Simulation summary

rhombohedral PbBi2HfO6 (lead bismuth hafnium oxide) (R3)
functional: v2-sregTM
photon energy at which the absorption coefficient reaches 10 μm⁻¹: 2.852 eV
R at 589 nm: 21.87 %
index of refraction at 589 nm: 2.757
optical extinction coefficient at a wavelength of 589 nm: 0.000
index of refraction at 193 nm: 1.917
optical extinction coefficient at a wavelength of 193 nm: 1.722

tetragonal Sr3In2O6 (strontium indium oxide) (I4/mmm)
functional: r²SCAN
photon energy at which the absorption coefficient reaches 10 μm⁻¹: 4.174 eV
R at 589 nm: 13.23 %
index of refraction at 589 nm: 2.144
optical extinction coefficient at a wavelength of 589 nm: 0.005
index of refraction at 193 nm: 2.196
optical extinction coefficient at a wavelength of 193 nm: 0.652

rhombohedral HfTiFe3As2 (hafnium titanium iron arsenide) (R3m)
functional: HSE06
photon energy at which the absorption coefficient reaches 10 μm⁻¹: 2.118 eV
R at 589 nm: 48.65 %
index of refraction at 193 nm: 1.769

Mg2LaTaO6 (R-3), at 2.5 GPa
functional: PBEsol
photon energy at which the absorption coefficient reaches 10 μm⁻¹: 4.477 eV
R at 589 nm: 14.22 %
index of refraction at 589 nm: 2.211
optical extinction coefficient at a wavelength of 589 nm: 0.000
index of refraction at 193 nm: 2.087
optical extinction coefficient at a wavelength of 193 nm: 1.275

monoclinic C2H3AgClN (P2_1/m)
functional: rev-vdW-DF2
photon energy at which the absorption coefficient reaches 10 μm⁻¹: 3.627 eV
R at 589 nm: 11.09 %
index of refraction at 589 nm: 1.999
optical extinction coefficient at a wavelength of 589 nm: 0.000
index of refraction at 193 nm: 2.009
optical extinction coefficient at a wavelength of 193 nm: 0.598

BeZnSn2As4 (I-42m)
functional: HSE06
photon energy at which the absorption coefficient reaches 10 μm⁻¹: 2.096 eV
R at 589 nm: 37.15 %
index of refraction at 589 nm: 4.062
optical extinction coefficient at a wavelength of 589 nm: 0.477
index of refraction at 193 nm: 1.454
optical extinction coefficient at a wavelength of 193 nm: 2.719

triclinic CaNbVO6 (calcium niobium vanadium oxide) (P1)
functional: PBEsol
remark: doubtful: it relaxed to a cell whose proportions differ from the given one's by over 8%
photon energy at which the absorption coefficient reaches 10 μm⁻¹: 2.807 eV
R at 589 nm: 17.52 %
index of refraction at 589 nm: 2.440
optical extinction coefficient at a wavelength of 589 nm: 0.000
index of refraction at 193 nm: 1.903
optical extinction coefficient at a wavelength of 193 nm: 1.238

Sr2OTe (P4/nmm), at 6 GPa
functional: r²SCAN
photon energy at which the absorption coefficient reaches 10 μm⁻¹: 3.395 eV
R at 589 nm: 17.49 %
index of refraction at 589 nm: 2.438
optical extinction coefficient at a wavelength of 589 nm: 0.001
index of refraction at 193 nm: 2.175
optical extinction coefficient at a wavelength of 193 nm: 1.773

Cs5AuO2Te (P4/mmm), -1.5% uniaxial strain along [001]
functional: ωB97X
photon energy at which the absorption coefficient reaches 10 μm⁻¹: 7.374 eV
R at 589 nm: 5.943 %
index of refraction at 589 nm: 1.645
optical extinction coefficient at a wavelength of 589 nm: 0.000
index of refraction at 193 nm: 1.901
optical extinction coefficient at a wavelength of 193 nm: 0.001

KMoOsO6 (P312)
functional: r²SCAN
photon energy at which the absorption coefficient reaches 10 μm⁻¹: 1.751 eV
R at 589 nm: 23.87 %
index of refraction at 589 nm: 2.053
optical extinction coefficient at a wavelength of 589 nm: 1.211
index of refraction at 193 nm: 2.111
optical extinction coefficient at a wavelength of 193 nm: 0.629

AlBiSe (Pnma), on the lattice of AlBiTe
functional: HSE06
photon energy at which the absorption coefficient reaches 10 μm⁻¹: 2.141 eV
R at 589 nm: 32.24 %
index of refraction at 589 nm: 3.572
index of refraction at 193 nm: 1.333
optical extinction coefficient at a wavelength of 193 nm: 1.900

orthorhombic ordered In0.8Al0.2P0.8Sb0.2 (Imm2), 2 GPa
functional: HSE06
photon energy at which the absorption coefficient reaches 10 μm⁻¹: 2.650 eV
R at 589 nm: 30.25 %
index of refraction at 589 nm: 3.427
index of refraction at 193 nm: 1.499
optical extinction coefficient at a wavelength of 193 nm: 2.713

cubic LiNbCoAl intermetallic (F-43m)
functional: mBJ
photon energy at which the absorption coefficient reaches 10 μm⁻¹: 1.169 eV
R at 589 nm: 69.90 %
index of refraction at 589 nm: 5.332
optical extinction coefficient at a wavelength of 589 nm: 5.547
index of refraction at 193 nm: 1.653
optical extinction coefficient at a wavelength of 193 nm: 2.515

tetragonal Li2TlCl5 (lithium thallium chloride) (I4mm)
functional: HSE06
photon energy at which the absorption coefficient reaches 10 μm⁻¹: 4.350 eV
R at 589 nm: 4.709 %
index of refraction at 589 nm: 1.554
optical extinction coefficient at a wavelength of 589 nm: 0.000
index of refraction at 193 nm: 1.610
optical extinction coefficient at a wavelength of 193 nm: 0.395

SeO2 (P42/mbc), at 4.5 GPa
functional: r²SCAN+D3(BJ)
photon energy at which the absorption coefficient reaches 10 μm⁻¹: 4.290 eV
R at 589 nm: 14.63 %
index of refraction at 589 nm: 2.239
optical extinction coefficient at a wavelength of 589 nm: 0.000
index of refraction at 193 nm: 2.137
optical extinction coefficient at a wavelength of 193 nm: 1.399
experimental value: SeO2 (P42/mbc) at ambient pressure: refractive index 1.76 (at 589 nm)

rhombohedral MgLa2ZrO6 (magnesium lanthanum zirconium oxide) (R-3), (0001)-plane biaxial strain: +1.5%
functional: HSE06
photon energy at which the absorption coefficient reaches 10 μm⁻¹: 6.517 eV
R at 589 nm: 11.42 %
index of refraction at 589 nm: 2.021
optical extinction coefficient at a wavelength of 589 nm: 0.000
index of refraction at 193 nm: 2.795
optical extinction coefficient at a wavelength of 193 nm: 0.088